{"formula": "AuPt₈B₅", "sg": "#12", "xc": "DFT-r2SCAN", "mean interband ε2 from 800 to 2500 nm": 36}
{"formula": "IrRh₅V₂", "sg": "#38", "xc": "DFT-r2SCAN", "mean interband ε2 from 800 to 2500 nm": 49}
{"formula": "Ag₂Pd₅Hf", "sg": "#139", "xc": "DFT-r2SCAN", "mean interband ε2 from 800 to 2500 nm": 41}
{"formula": "DyRhSn", "sg": "P-62m", "xc": "DFT-r2SCAN", "mean interband ε2 from 800 to 2500 nm": 20}
{"formula": "La₂C", "sg": "#64", "xc": "r²SCAN+rVV10", "mean interband ε2 from 800 to 2500 nm": 21}
{"formula": "Al₄CoPr", "sg": "#51", "xc": "DFT-r2SCAN", "mean interband ε2 from 800 to 2500 nm": 33}
{"formula": "Au₂PdHf", "sg": "#59", "xc": "DFT-r2SCAN", "mean interband ε2 from 800 to 2500 nm": 24}
{"formula": "Al₄ScLa", "sg": "#166", "xc": "DFT-r2SCAN", "mean interband ε2 from 800 to 2500 nm": 45}
{"formula": "SnAg₂LaSe₄", "sg": "#10", "xc": "r²SCAN+rVV10", "mean interband ε2 from 800 to 2500 nm": 4.0}
{"formula": "Al₃Cu₂Mg₉Si₇", "sg": "#174", "xc": "DFT-r2SCAN", "mean interband ε2 from 800 to 2500 nm": 13}
{"formula": "Al₂Nb", "sg": "#65", "xc": "DFT-r2SCAN", "mean interband ε2 from 800 to 2500 nm": 27}
{"formula": "Rh₃Pd₂AgSe₈", "sg": "#160", "xc": "DFT-r2SCAN", "mean interband ε2 from 800 to 2500 nm": 19}